| Compound | System | Method | Remark | Result |
|---|---|---|---|---|
| V_O near the a-SiO2/a-InGaZnO4 interface, model 2 | 5.7 Å into the amorphous SiO2 from interface 2, at a site bonded to 2 Si | TASK | one site in one model; not converged with the cell's size; the same calculation in HSE06 missed its lab check | U_eff = E(q+1) + E(q−1) − 2E(q) at q = +1 0.55 eV |
| the reaction NH3* → NH2* + H* on Mo(110) precovered with 1.7 C6H6 per nm² | 1.75 nm² cell | rev-vdW-DF2 | - | transition-state N–H bond length for the bond being broken 1.32 angstrom; rigid-slab imaginary frequency at the first-order saddle point, given as a positive number 1274 1/cm; net charge on the adsorbate at the saddle point (Bader partitioning) -0.35 e; zero-point energy correction to the forward activation energy -0.18 eV |